Computed values

formula & method & remark & bond dissociation energy at 0 K [eV] \\
\hline
the gas-phase dissociation GeBr3I → GeBr3 + I & ωB97M-V//ωB97X-D3(BJ) & not checked against measurements & 2.31 \\
the gas-phase dissociation Si(NH2)3 → Si(NH2)2 + NH2 & B2GP-PLYP-D3(BJ)//ωB97X-D3(BJ) & not checked against measurements & 2.40 \\